First-principles data

Within the study of doping limits (r2SCAN, against HSE06's band edges), wurtzite BeSe in P63mc is found to have a p-type doping limit above the valence-band top of -0.89 eV and a n-type doping limit below the conduction-band bottom of 1.14 eV.

Within the study of doping limits (r2SCAN+rVV10, against HSE06's band edges), Bi3Al3W2Se13 in P312 is found to have a p-type doping limit above the valence-band top of 0.05 eV and a n-type doping limit below the conduction-band bottom of 0.86 eV.

CaHgMo2O8 in I-4 was studied in the study of doping limits (r2SCAN, against HSE06's band edges), where its p-type doping limit above the valence-band top equals 1.55 eV and its n-type doping limit below the conduction-band bottom equals 0.25 eV.

Within the study of doping limits (r2SCAN+rVV10, against HSE06's band edges), beta-gallium selenide is found to have a p-type doping limit above the valence-band top of -0.80 eV.

Within the study of doping limits (r2SCAN, against HSE06's band edges), Ge2Si17 in R3 is found to have a p-type doping limit above the valence-band top of -1.39 eV and a n-type doping limit below the conduction-band bottom of -1.10 eV.

Within the study of doping limits (r2SCAN, against HSE06's band edges), BiNbRu in F-43m is found to have a p-type doping limit above the valence-band top of 0.02 eV and a n-type doping limit below the conduction-band bottom of -0.03 eV.

Within the study of doping limits (r2SCAN, against HSE06's band edges), Li2Zn3SnS6 in P-421m is found to have a p-type doping limit above the valence-band top of 1.27 eV, a n-type doping limit below the conduction-band bottom of 1.20 eV and a lower doping limit of 1.20 eV.

N4PRb2V in F-43m was studied in the study of doping limits (r2SCAN, against HSE06's band edges), where its p-type doping limit above the valence-band top equals -0.24 eV.